Calculations on the (11-20) face of alpha-GeTe (slab thickness = 8.5 Å) with PET-OMAD-S (machine-learned potential) yield a surface energy γ of 0.32 J/m^2.